Simulation summary

r2SCAN shifted to the HSE06 gap gives Li2MgHfSe4 (space group No. 10) a refractive index at long wavelengths of 2.64, an electronic permittivity of 6.98, a refractive index at 589 nm of 2.74, a birefringence at long wavelengths of 0.227, a birefringence at 589 nm of 0.388 and an onset of direct absorption at 1 per μm of 1.61 eV.
r2SCAN+U+rVV10 shifted to the HSE06 gap gives Cs2GaTiBr6 (space group No. 71) a refractive index at long wavelengths of 2.04, an electronic permittivity of 4.14, a refractive index at 589 nm of 2.18, an onset of direct absorption at 1 per μm of 2.54 eV, a calculated onset above band gap of 0.14 eV and an onset of direct absorption at 10 per μm of 3.30 eV.
r2SCAN shifted to the HSE06 gap predicts that K2LiCrH6 (space group No. 164) has a refractive index at long wavelengths of 1.66, an electronic permittivity of 2.76, a refractive index at 589 nm of 1.70, a birefringence at long wavelengths of 0.053, a birefringence at 589 nm of 0.060 and a Abbe number of 28.
r2SCAN+rVV10 shifted to the HSE06 gap gives Pr2GeBr2 (space group No. 164) a refractive index at long wavelengths of 3.61, an electronic permittivity of 13.1, a refractive index at 589 nm of 2.23, a birefringence at long wavelengths of 1.183, a birefringence at 589 nm of 1.576 and an onset of direct absorption at 1 per μm of 0.72 eV.
r2SCAN+rVV10 shifted to the HSE06 gap predicts that Na2PHS4 (space group No. 31) has a refractive index at long wavelengths of 1.93, an electronic permittivity of 3.73, a refractive index at 589 nm of 1.99, a birefringence at long wavelengths of 0.037, a birefringence at 589 nm of 0.039 and a Abbe number of 21.
r2SCAN+U shifted to the HSE06 gap predicts that Sr2CrZrO6 (space group No. 87) has a refractive index at long wavelengths of 2.17, an electronic permittivity of 4.70, a refractive index at 589 nm of 2.27, a birefringence at long wavelengths of 0.142, a birefringence at 589 nm of 0.221 and an onset of direct absorption at 1 per μm of 2.77 eV.
r2SCAN+rVV10 shifted to the HSE06 gap predicts that YInGa2Br6 (space group R3) has a refractive index at long wavelengths of 2.11, an electronic permittivity of 4.44, a refractive index at 589 nm of 2.22, a birefringence at long wavelengths of 0.043, a birefringence at 589 nm of 0.052 and a Abbe number of 13.
r2SCAN+U shifted to the HSE06 gap predicts that LiUO3 (space group R3c) has a refractive index at long wavelengths of 2.06, an electronic permittivity of 4.23, a refractive index at 589 nm of 2.11, a birefringence at long wavelengths of 0.033, a birefringence at 589 nm of 0.037 and a Abbe number of 29.
r2SCAN+rVV10 shifted to the HSE06 gap predicts that SrLaO2I (space group No. 63) has a refractive index at long wavelengths of 1.99, an electronic permittivity of 3.96, a refractive index at 589 nm of 2.04, a birefringence at long wavelengths of 0.089, a birefringence at 589 nm of 0.099 and a Abbe number of 29.
r2SCAN+rVV10 shifted to the HSE06 gap gives K2VAs2 (space group Ibam) a refractive index at long wavelengths of 3.19, an electronic permittivity of 10.2, a refractive index at 589 nm of 2.89, a birefringence at long wavelengths of 2.086, a birefringence at 589 nm of 0.934 and an onset of direct absorption at 1 per μm of 0.87 eV.
r2SCAN+U shifted to the HSE06 gap gives RaGd2CoO5 (space group No. 71) a refractive index at long wavelengths of 2.08, an electronic permittivity of 4.33, a refractive index at 589 nm of 2.13, a birefringence at long wavelengths of 0.023, a birefringence at 589 nm of 0.027 and a Abbe number of 33.
r2SCAN+rVV10 shifted to the HSE06 gap gives CaSn4Te5 (space group No. 71) a refractive index at long wavelengths of 5.30, an electronic permittivity of 28.1, a refractive index at 589 nm of 3.60, a birefringence at long wavelengths of 0.825, a birefringence at 589 nm of 1.046 and an onset of direct absorption at 1 per μm of 0.77 eV.
r2SCAN shifted to the HSE06 gap predicts that Sr2CdReO6 (space group No. 12) has a refractive index at long wavelengths of 2.20, an electronic permittivity of 4.84, a refractive index at 589 nm of 2.10, a birefringence at long wavelengths of 0.074, a birefringence at 589 nm of 0.257 and an onset of direct absorption at 1 per μm of 1.48 eV.
r2SCAN+U shifted to the HSE06 gap predicts that CoP3O9 (space group No. 56) has a refractive index at long wavelengths of 1.70, an electronic permittivity of 2.90, a refractive index at 589 nm of 1.76, a birefringence at long wavelengths of 0.077, a birefringence at 589 nm of 0.093 and a Abbe number of 15.
r2SCAN+rVV10 shifted to the HSE06 gap predicts that Na3Ba3SbAs2 (space group No. 189) has a refractive index at long wavelengths of 2.81, an electronic permittivity of 7.92, a refractive index at 589 nm of 3.47, a birefringence at long wavelengths of 0.003, a birefringence at 589 nm of 0.292 and an onset of direct absorption at 1 per μm of 1.60 eV.
r2SCAN shifted to the HSE06 gap gives PrSeF (space group No. 129) a refractive index at long wavelengths of 2.46, an electronic permittivity of 6.05, a refractive index at 589 nm of 2.66, a birefringence at long wavelengths of 0.201, a birefringence at 589 nm of 0.322 and an onset of direct absorption at 1 per μm of 2.14 eV.